Computed values

Crystal; Space group; Case; Theory; Cleavage energy [meV/Å^2]; Direction-averaged surface stress (tensile positive) [N/m]
WMoS4; P-3m1; (0001) surface, ending in S over W, S, S and Mo; r2SCAN+rVV10; 24.7; 0.0
monoclinic vanadium ditelluride; C2/m, #12; (001)-oriented surface, outermost layer Te, subsurface V; r2SCAN+rVV10; 24.8; 0.8